At the HSE level, WPd₂Ag in P4/mmm, tetragonal shows a C13 of 131.8 GPa, a C33 of 225.1 GPa, a C44 of 85.79 GPa, a VRH Poisson's ratio of 0.316, a longitudinal sound velocity v_l (polycrystalline) of 4.513 km/s and a S-wave velocity of the polycrystalline material of 2.340 km/s.
According to r2SCAN+SOC, Hf3MoSi2 in Cmmm has a near-Fermi-level density of states (DOS, window half-width ≈ 0.2 eV) of 0.644 states/eV per atom.
According to PET-OMat-S (machine-learned potential), ZnSn₄SeTe₄ in I4mm, tetragonal has an E_form of -0.28 eV atom⁻¹.
According to revTPSS, FeCo₂AlC in P4/mmm, tetragonal (biaxially strained by +2% in the (100) plane) has a calculated VBM–CBM gap of 0.00 eV.